At the PET-MAD-S 1.6 (machine-learned potential) level, the neutral nitrogen self-interstitial in Ti₂HfCN₂ in I4/mmm (30-atom cell, chemical potentials of the pure elements) shows a ΔE_f of 3.06 eV.
At the SevenNet-l3i5+D3(BJ) (machine-learned potential) level, the neutral tantalum self-interstitial in Li₃TaO₄ in Pmn2₁ (32-atom cell, chemical potentials of the pure elements) shows a ΔE_f of 6.01 eV.
At the PET-OMat-S (machine-learned potential) level, a neutral tellurium-on-selenium antisite defect (site 4 of 4) in In₂TeSe in P1 (32-atom cell, chemical potentials of the pure elements) (remark: doubtful: it includes the strain energy of another functional's geometry) shows a ΔE_f of 0.43 eV.
At the r2SCAN meta-GGA level, a neutral zirconium-on-tantalum antisite defect (site 1 of 2) in ZrTa₂Nb₃N₆ in Cm (36-atom cell, chemical potentials of the pure elements) shows a ΔE_f of -1.07 eV.
At the vdW-DF-C09 level, a neutral lithium interstitial in PbBi₂TiO₆ in R3 (30-atom cell, chemical potentials of the pure elements) (remark: doubtful: it includes the strain energy of another functional's geometry) shows a ΔE_f of -0.74 eV.
According to SevenNet-l3i5 (machine-learned potential), a neutral vacancy on the oxygen sublattice (site 1 of 3) in MgZn₂O₃ in Imm2 (+1% biaxial strain in the (100) plane (cubic {110}), 30-atom supercell, referenced to the pure elements) has a ΔE_f of 3.98 eV.
At the WC level, a neutral oxygen interstitial in In₂CS in R3m (28-atom cell, chemical potentials of the pure elements) (remark: doubtful: it includes the strain energy of another functional's geometry) shows a ΔE_f of -0.39 eV.
According to DFT-LDA, a neutral vacancy on the arsenic sublattice in C₂As₂Te in P-3m1 (35-atom cell, chemical potentials of the pure elements) (remark: doubtful: it includes the strain energy of another functional's geometry) has a ΔE_f of 3.13 eV.
At the DFT (PBEsol) level, a neutral Si vacancy (site 7 of 10) in SnGeSi10 in P1 (24-atom cell, from the pure elements) (remark: doubtful: it includes the strain energy of another functional's geometry) shows a ΔE_f of 1.79 eV.
According to DFT-LDA, a neutral vacancy on the aluminum sublattice (site 2 of 3) in Al₅InN₆ in P2/m (24-atom cell, chemical potentials of the pure elements) (remark: doubtful: it includes the strain energy of another functional's geometry) has a ΔE_f of 7.40 eV.
According to PBEsol+D3(BJ), a neutral O vacancy (next to 4 Mg and 2 Zn) in Mg2ZnO3 in P21/m (24-atom cell, from the pure elements) (remark: doubtful: it includes the strain energy of another functional's geometry) has a ΔE_f of 6.13 eV.
According to DFT (PBEsol), a neutral vacancy on the niobium sublattice (next to 3 C and 3 N) in Nb₂WCN₂ in P3m1 (24-atom cell, chemical potentials of the pure elements) has a ΔE_f of 4.51 eV.